Computed values

alpha-cristobalite SiO$_2$ (101) surface carrying 4.9 × 10¹⁴ single silanols/cm², band of the bend of CH bonded to two C and Hf (mixed with the C-C stretch of CH bonded to two C and Hf; the 2nd highest in wavenumber of 5 such; 4 modes per cell) at the reacting site after the step O-H* + Hf(MeCp)2Me(OMe) → O-Hf(MeCp)2(OMe)* + CH4, slab model with a cell area of 1.6 nm² | rev-vdW-DF2 (remark: such values missed their lab check in r2SCAN+rVV10; the product may have lower forms) | harmonic freq. (intensity-weighted avg.) 1036 cm⁻¹